When the V_Ti–N complex in Ti$_2$AlC in P6$_3$/mmc, no. 194 (N coordination: 2 Al + 2 Ti, one Al relocated (Al site → Ti site)) is calculated with r2SCAN+rVV10 on rescaled r2SCAN geometries (remark: not checked against measurements; the lone vacancy reconstructs, with one Al atom moved from its own site to a site of Ti), the interstitial N–vacancy binding energy without zero-point correction (positive = attractive) is 0.17 eV and the trapping energy of interstitial nitrogen at the vacancy (positive if trapping is favourable, including r2SCAN zero-point energy) is 0.19 eV.